Task: estimate the rev-vdW-DF2 with HSE06 band edges result for Si on F's site in rhombohedral YOF [R-3m] (with the pure elements as reservoirs) (remark: an unsure finite-size correction; not checked against measurements).
Answer: formation energy with Fermi level in mid gap 8.76 eV and most stable charge with Fermi level in mid gap 3 e

Task: estimate the r2SCAN+rVV10 with HSE06 band edges result for Br at the Se position in wurtzite CdSe [P6₃mc, #186] (chemical potentials referenced to the elemental phases) (remark: not checked against measurements).
Answer: formation energy with Fermi level in mid gap -0.39 eV and most stable charge with Fermi level in mid gap 1 e

Q: What does r2SCAN with HSE06 band edges give for Bi on Hf's site in HfSiO4 [I41/amd] (with the pure elements as reservoirs) (remark: not checked against measurements)?
A: The formation energy with Fermi level in mid gap is 8.20 eV and the most stable charge with Fermi level in mid gap is -1 e.

Task: estimate the r2SCAN with HSE06 band edges result for Er on a lattice site in diamond-cubic Ge (chemical potentials referenced to the elemental phases) (remark: an unsure finite-size correction; the guest's 4f shell is frozen; not checked against measurements).
Answer: formation energy with Fermi level in mid gap 1.29 eV and most stable charge with Fermi level in mid gap -1 e